First-principles data

[r2SCAN] As3Sc8SiTe4 (space group R-3m), neutral antisite silicon on the tellurium sublattice (Si_Te) (site 2 of 2), supercell size: 32 atoms: density of states within about 0.4 eV of the Fermi level = 0.327 states/eV per atom
[PBEsol] AlCu4Ga5Sc2 (space group Cmmm): density of states within about 0.4 eV of the Fermi level = 0.300 states/eV per atom, shear modulus (Hill average) = 64.66 GPa, Young's modulus (Hill average) = 162.2 GPa, highest zone-centre vibration of the computed cell = 430.1 cm⁻¹, Poisson's ratio (Hill average) = 0.254, longitudinal speed of sound in a polycrystal = 5.461 km/s
[HSE06] ZrPd12Bi3 (space group P4/mmm), neutral Pd vacancy (site 3 of 5), 32-atom cell, from the pure elements (remark: doubtful: it includes the strain energy of another functional's geometry): defect formation energy = 1.14 eV
[B3PW91] In2GaAs3 (space group P21), Al substituting for Ga, 1 in 4: theoretical widest gap near the Fermi level = 0.994 eV, theoretical gap between filled and empty levels = 0.994 eV
[MGGAC] 3R-AgO2Sc, (11-20) facet, film 4.8 angstroms in thickness: electron affinity = 2.24 eV
[PBEsol] Mo7Pt3W2 (space group Pm), tungsten-site tantalum (Ta_W) (site 2 of 2), 1 out of 4: substitution energy = -0.43 eV
[HSE06] YPtPdIn (space group P-3m1): density of states within about 0.4 eV of the Fermi level = 0.455 states/eV per atom
[HISS] MoTa5 (space group P4/mmm), (110) facet, film 4.6 angstroms in thickness: theoretical band gap = 0.00 eV
[PBEsol] Cu3S3SbTe (space group Cm): volume = 20.9 Å³ per atom
[PBEsol] CsKS (space group P4/nmm), (100) facet, film 12.6 angstroms in thickness: surface energy = 0.25 J/m²
[LDA] CGaNbTi (space group P-6m2), carbon-site silicon (Si_C), 25% Si doping: density of states within about 0.4 eV of the Fermi level = 0.456 states/eV per atom
[PBEsol+SOC] NbPt, (100) thin film, ~9 Å thick, outermost Nb replaced by Ti: density of states within about 0.2 eV of the Fermi level = 1.321 states/eV per atom
[PBEsol] H2ILiSe (space group Pmma), neutral vacant iodine site (Va_I), supercell size: 40 atoms: net spin moment of the cell = 1 μB, largest spin moment on one atom = 0.062 μB
[PET-MAD-S 1.6 (machine-learned potential)] AlBiTe3 (space group P21/m): volume = 38.1 Å³ per atom
[HLE17] Hf5MoN6 (space group P-62m), (10-10) facet, film 13.8 angstroms in thickness: work function = 4.15 eV
[r2SCAN+SOC] InIr2Mg (space group P4/mmm), neutral antisite magnesium on the iridium sublattice (Mg_Ir), supercell size: 32 atoms: density of states within about 0.4 eV of the Fermi level = 0.297 states/eV per atom
[r2SCAN+SOC] AlGaHf (space group P4/nmm), (100) facet, film 5.8 angstroms in thickness (remark: doubtful): density of states within about 0.2 eV of the Fermi level = 0.692 states/eV per atom
[HSE06] Pd6SiSb2 (space group P-62m) (remark: doubtful: it includes the strain energy of another functional's geometry): energy of formation = -0.73 eV per atom
[r2SCAN] Y4N2S2Se (space group C2/m): mean electron mass = 1.14 electron masses
[SevenNet-l3i5 (machine-learned potential)] Ga2N4SnZn (space group Pmm2), neutral vacant gallium site (Va_Ga), 32 atoms per supercell, pure elements as reference: defect formation energy = 6.47 eV
[r2SCAN] AlCuSe4Sn (space group Imma), neutral antisite tin on the copper sublattice (Sn_Cu), 28 atoms per supercell, pure elements as reference: defect formation energy = 1.78 eV
[r2SCAN+rVV10] Ge2SbSe3 (space group P21/m): lattice constant a = 7.883 Å, lattice constant b = 3.717 Å, lattice constant c = 10.60 Å, density = 5.390 g/cm³, mean distance to the nearest neighbour = 2.536 Å, β of the conventional cell = 90.04 °
[r2SCAN] Hf3MoRu2 (space group P4/mmm), (110) facet, film 9.1 angstroms in thickness: surface energy = 2.51 J/m²
[optB88-vdW] AlBBi2Ga4N4 (space group Cm): energy of formation = -0.10 eV per atom
[r2SCAN+rVV10] MnN3Zn2 (space group Cmc21), (100) facet, film 9.4 angstroms in thickness (remark: not the ground state): electron affinity = 4.32 eV
[PBEsol] beta2-F6Na2U, neutral vacant sodium site (Va_Na), 27 atoms per supercell, pure elements as reference: defect formation energy = 2.43 eV
[WC] AgLa3Se7Sn (space group P63), selenium-site arsenic (As_Se) (site 2 of 3), 1 out of 14: theoretical widest gap near the Fermi level = 0.247 eV, theoretical gap between filled and empty levels = 0.000 eV
[HSE06] AgAuBaGe2 (space group I-4m2), (100) facet, film 4.6 angstroms in thickness: work function = 3.15 eV
[r2SCAN] SSeSn4Te2 (space group Pm): density = 5.685 g/cm³, mean distance to the nearest neighbour = 2.752 Å, lattice constant a = 4.871 Å, lattice constant b = 4.223 Å, lattice constant c = 11.95 Å, β of the conventional cell = 90.47 °
[sX-LDA] ErFS (space group P4/nmm), (100) facet, film 3.7 angstroms in thickness (remark: not the ground state): theoretical band gap = 3.78 eV
[PBEsol] SnGeN2 (space group Ima2), Al substituting for Sn, 1 in 8: lattice constant a = 5.600 Å, lattice constant b = 7.689 Å, lattice constant c = 5.058 Å, mean distance from the doped site to its 3 nearest neighbours = 1.945 Å, change in volume per atom = -1.266 %
[r2SCAN] Co3Fe2Ge (space group P-3m1), neutral antisite cobalt on the iron sublattice (Co_Fe), supercell size: 36 atoms (remark: doubtful: the result may have an error that comes from the set-up or the analysis): mean outward shift of the defect site's first shell of neighbours = -0.002 Å